{"formula": "AgK3O8S2", "sg": "P-3m1", "xc": "r2SCAN+SOC", "valence spin splitting [meV]": 0.00, "valence spin splitting coefficient α [eV Å]": 0.00, "conduction spin splitting [meV]": 0.00, "conduction spin splitting coefficient α [eV Å]": 0.00}
{"formula": "C16H15ClN2O", "sg": "P-1", "xc": "r2SCAN+SOC", "valence spin splitting [meV]": 0.00, "valence spin splitting coefficient α [eV Å]": 0.00, "conduction spin splitting [meV]": 0.00, "conduction spin splitting coefficient α [eV Å]": 0.00}